α-cristobalite SiO2(101) surface with 4.9 NH2 groups per nm², etch step (*O)2SiF2 + HF(g) + HF(g) → (*O)SiF3 + *OH + HF(g) (HF breaking the Si-O back bond, with a second HF as the proton's relay; once the site has reacted with 1 HF), 1.63 nm² cell
functional: transition-state theory on rev-vdW-DF2//r2SCAN+rVV10
remark: r2SCAN+rVV10 missed its lab check on barriers; a higher saddle may lie on the way; the surface is metastable, as it has a lower form
log₁₀ of the surface reaction rate constant k (s⁻¹) from the adsorbed state at 25 °C: -9.2
log₁₀ of the surface reaction rate constant k (s⁻¹) from the adsorbed state at 250 °C: -0.1
log₁₀ of the surface reaction rate constant k (s⁻¹) from the adsorbed state at 600 °C: 4.8